{"formula": "cyclo-C(C)CCHC(CC)CHCH adsorbed on Ru(0001)", "xc": "rev-vdW-DF2", "shortest bond from adsorbate C to surface Ru [Å]": 2.03, "longest C-C bond length within the adsorbate [Å]": 1.50}